Calculated properties

Task: estimate the r²SCAN result for calcium azide (Fddd).
Answer: calculated E_gap 3.90 eV

Q: What does PBE0 give for RaLu2O4 (Cmcm)?
A: The formation energy is -3.26 eV atom⁻¹.

Task: estimate the the Bethe-Salpeter equation (on r²SCAN's bands) result for BaGaF5 (P212121).
Answer: lowest singlet exciton binding energy from the Bethe–Salpeter equation 1.516 eV, exciton singlet–triplet splitting 197.9 meV, oscillator strength of the first bright exciton along its strongest polarization direction 0.7 per nm³, first bright exciton's total oscillator strength 0.23 per nm³, energy spacing from the lowest singlet exciton (S_1) to the first nondark one 9 meV and energy of the first bright exciton relative to the lowest singlet exciton 9 meV

Task: estimate the HSE06 result for Ba2AgScO4 (P4/mmm).
Answer: maximum phonon frequency ω_max at Γ (HSE06, no NAC) 603 cm-1, HSE06 Raman efficiency of the most intense line above 50 cm⁻¹ 143.9 10⁻⁹ per cm and steradian, sum of HSE06 scattering efficiencies of all Raman peaks above 50 cm⁻¹ excluding longitudinal optical phonons 245.2 10⁻⁹ per cm and steradian, fraction of the total integrated Raman intensity in the strongest peak (HSE06) 59 % and position of the strongest Raman peak (HSE06) 603 cm-1

Task: estimate the r²SCAN+U result for triclinic copper tungstate.
Answer: Λ_50 (r2SCAN+U phonon BTE, 300 K) 31.8 nm, r2SCAN+U BTE 4ph share of heat-carrying phonon scattering at room temperature 12.3 % and fraction of bulk lattice thermal conductivity retained at a grain size of 50 nm (300 K, r2SCAN+U) 60.1 %

Q: What does HSE06 give for LiAlSnS4 (Imma)?
A: The calculated E_gap is 1.79 eV.

Q: What does r²SCAN+DMFT at 600 K with a fixed double counting give for Mn3Fe2Si3 (Pn-3m) (double counting: fixed, bands: r2scan, kelvin: 600, wavelength: 5000)?
A: The band gap in the paramagnetic state (DMFT optics) is 0.0 eV, the reflectance at a wavelength of 5000 nm from dynamical mean-field theory is 78 %, the optical absorption coefficient α at λ = 5000 nm (DMFT) is 18.8 per μm, the conductivity spectral weight from 0 to 0.5 eV in DMFT, normalised to its band-theory value is 90 %, the solar-weighted absorptance of a smooth, flat surface from dynamical mean-field theory is 42.9 % and the light transmittance τ_v (metal film, thickness 10 nm, DMFT) is 19 %.

Task: estimate the r²SCAN result for Pu4C2Cl5 (Immm).
Answer: total magnetic moment per atom 0.99 μ_B/atom

Task: estimate the r²SCAN+rVV10 result for Li4TaO5 (C2/m).
Answer: volume 9.1 Å3/atom

Q: What does HSE06, on the structure from B3LYP, of the electrons alone, at long wavelengths give for Zn2GeS4 (I-42m)?
A: The n_HSE06 is 2.245 and the HSE06-calculated refractive-index anisotropy Δn is 0.050.

Q: What does rev-vdW-DF2 give for InAsS (Pnma)?
A: The volume is 24.9 Å3/atom.

Task: estimate the r²SCAN+rVV10 result for Ca2In2S5 (P-3m1).
Answer: highest principal lattice thermal conductivity (LTC) at room temperature from an r2SCAN phonon BTE calculation 10.59 W/(m K)

Task: estimate the r²SCAN result for Y2Be2GeO7 (P-421m).
Answer: κ_L along a at room temperature (BTE, r2SCAN) 4.97 W/(m K), κ_ph(300 K) parallel to b from the Peierls–Boltzmann equation at the r²SCAN level 4.97 W/(m K), c-axis lattice thermal conductivity at room temperature from the Boltzmann transport equation with r2SCAN 5.76 W/(m K), phonon mean free path at 50% cumulative lattice thermal conductivity at room temperature (BTE, r2SCAN) 56.2 nm, isotopically pure average lattice thermal conductivity at room temperature (r2SCAN, BTE) 5.26 W/(m K) and four-phonon scattering rate of heat-carrying phonons normalized to their total rate at room temperature (Boltzmann equation, r2SCAN functional) 6.2 %

Q: What does Boltzmann equation in r²SCAN give for CaSn2O3 (Pnma)?
A: The Wigner coherence term as a fraction of the total lattice thermal conductivity at room temperature (r2SCAN, Boltzmann transport) is 6.26 %, the anisotropy factor κ_lat(max)/κ_lat(min) at room temperature from the BTE with the r2SCAN meta-GGA is 2.78, the lattice thermal conductivity along the least conductive direction at room temperature (BTE, r2SCAN) is 2.70 W/(m K), the r2SCAN BTE mode-averaged phonon linewidth normalized by frequency at room temperature is 2.97 % and the BTE-calculated mean phonon thermal conductivity κ_ph at room temperature using the r²SCAN functional is 4.36 W/(m K).

Task: estimate the r²SCAN+U result for Cu5V2O10 (P-1).
Answer: bulk modulus K 84 GPa

Task: estimate the r²SCAN+rVV10 result for YAgTe2 (P-421m).
Answer: calculated Kane energy at the minimum direct band gap 0.00 eV

Q: What does r²SCAN, at 300 K with vibrations give for HfZr7 (Immm)?
A: The r2SCAN volume at room temperature including vibrational effects is 23.24 Å3/atom.

Q: What does HSE06 give for double perovskite Ca2MgIrO6?
A: The calculated E_g^dir is 1.84 eV and the calculated band gap in the presence of spin-orbit coupling is 1.56 eV.

Task: estimate the r²SCAN result for Ag2Au2In (C2/c) (wavelength: 248, thickness: 10).
Answer: smallest principal value of ħω_p 6.53 eV, intermediate-to-maximum principal plasma frequency ratio 0.90, reflectance (248 nm) 37 %, localized surface plasmon resonance quality factor −ε_1/ε_2 at 248 nm 0.33, color coordinate L* 91 and a* value 0.00

Q: What does r²SCAN give for CrPd4 (I4/m)?
A: The total magnetic moment per atom is 0.00 μ_B/atom.

Q: What does r²SCAN give for the (100) surface of TbCoSi3 (I4mm) (no spin)?
A: The vacuum work function is 4.17 eV.

Task: estimate the HSE06 result for MgCd3Te4 (Amm2).
Answer: calculated E_g^dir 1.91 eV

Task: estimate the DD-RSH-CAM with spin-orbit coupling result for MgZnO2 (P3m1).
Answer: calculated E_gap 5.42 eV
When Mg0.5Zn0.5O (alloy) is measured, the band gap is 4.5 eV (film, metastable solid solution).

Q: What does r²SCAN give for HoPtGe2 (Immm)?
A: The D_calc is 10.99 g/cm³, the energy relative to competing phases is 10 meV atom⁻¹ and the DOS at E_F is 0.26 per eV per atom.

Task: estimate the r²SCAN result for Ruddlesden–Popper Sr3Ti2O7 (I4/mmm).
Answer: κ_L along a at room temperature (BTE, r2SCAN) 5.69 W/(m K), κ_ph(300 K) parallel to b from the Peierls–Boltzmann equation at the r²SCAN level 5.69 W/(m K), c-axis lattice thermal conductivity at room temperature from the Boltzmann transport equation with r2SCAN 2.91 W/(m K), phonon mean free path at 50% cumulative lattice thermal conductivity at room temperature (BTE, r2SCAN) 3.2 nm, isotopically pure average lattice thermal conductivity at room temperature (r2SCAN, BTE) 4.77 W/(m K) and four-phonon scattering rate of heat-carrying phonons normalized to their total rate at room temperature (Boltzmann equation, r2SCAN functional) 14.3 %

Task: estimate the r²SCAN's bands fitted to HSE06's (with spin-orbit coupling) result for AgGa5Te8 (P-42m).
Answer: electronic band gap used (HSE06 hybrid functional, spin-orbit effects included) 0.85 eV

Task: estimate the r²SCAN+rVV10 result for Nb3Te4 (P63/m).
Answer: total magnetic moment per atom 0.00 μ_B/atom

Q: What does HSE06, with r²SCAN's spin-orbit correction give for Bi3SbS6 (P21/m)?
A: The calculated band gap energy E_g of the photodiode material is 1.22 eV.

Task: estimate the r²SCAN result for CaNi3 (R-3m).
Answer: intermediate-to-maximum principal plasma frequency ratio 1, solar absorptance of a flat surface 38 %, light transmittance τ_v of a layer of thickness 10 nm under daylight illumination 26 %, localized surface plasmon resonance quality factor −ε_1/ε_2 at 633 nm 0.32, reflectance (633 nm) 60 % and variation of reflectance R with polarisation at 633 nm 6 points

Task: estimate the r²SCAN result for CaScAlSiO6 (P21/c).
Answer: D_calc 3.35 g/cm³, energy relative to competing phases 11 meV atom⁻¹ and cohesive energy 6.59 eV atom⁻¹

Task: estimate the r²SCAN result for a Mn12Ge5(12-32) slab (R32).
Answer: surface formation energy 1.32 J m-2

Q: What does DD-r²SCANH with spin-orbit coupling give for ScGaO3 (P63cm)?
A: The calculated E_gap is 6.01 eV.